{"compound": "rhombohedral Zr5Al2C3", "space_group": "R-3m", "system": "neutral Al_{Zr} (site 2 of 3), 30-atom supercell, referenced to the pure elements", "method": "DFT-PBEsol", "E_form [eV]": 2.14}